Calculated properties

bare Ge(100) p(2×2) surface with tilted dimers, N atom (bonded to 2 C and Zr, and to Ge of the surface; one of 2 alike) of intact adsorbed Zr(NMe2)4, surface coverage 0.78 nm⁻²
functional: HSE06 ΔSCF on r2SCAN+rVV10 geometries
remark: not checked against measurements
change in N 1s binding energy from that of N bonded to 2 C and Zr in tetrakis(dimethylamino)zirconium vapour: 0.83 eV

cobalt monosilicide (CoSi) (space group P2$_1$3), Br hopping between interstitial positions, on the way Br takes a site of Co and pushes that atom out, at the highest saddle for diffusion in three dimensions, Br next to 2 Co and 3 Si, host Co/Si displaced off the lattice sites
functional: DFT-r2SCAN
Br LVM energy (lowest of 3 modes, fixed host): 29 meV
second-lowest of the three local vibrational mode energies of Br (host atoms fixed): 30 meV
highest of the three localised-mode energies of bromine (frozen host): 45 meV

magnesia (MgO), Cu substitutional on Mg, charge 0, spin 1/2, about D4h symmetry, nucleus: Cu with 6 O at 2.03 to 2.16 Å, part of the defect and with the most spin
functional: r2SCAN on HSE06 geometries
remark: transition-metal guests' couplings missed their lab check; the orbital term is left out, and may be large
⁶³Cu anisotropic hyperfine constant b (A∥ = a + 2b): 270 MHz

Al(CH$_3$)$_3$* ⟶ Al(CH$_3$)$_2$* + CH$_3$* on Al/Ni-terminated NiAl(110) with a PF$_3$ areal density of 2.1 per nm², simulation cell of 0.94 nm² in the surface plane
functional: harmonic transition-state theory on RPBE//rev-vdW-DF2
remark: may be too fast, as any rise to the separated fragments isn't counted
decadic logarithm of the reactive sticking coefficient at 300 °C in the absence of blocking by the layer: -12.0